magnesium oxide (MgO) (space group Fm-3m, No. 225), complex of a Mg-site vacancy and Mg-site Na, charge +1, spin 2, about C2v symmetry, nucleus: Mg with 6 O at 2.00 to 2.23 Å, 4.7 Å from the atom with the most spin, mean of 2 alike; DD-PBE0 on HSE06 geometries (remark: the isotropic part lacks core polarization); isotropic ²⁵Mg hyperfine coupling a: 1.39 MHz; axial ²⁵Mg hyperfine coupling b (A∥ = a + 2b): -0.23 MHz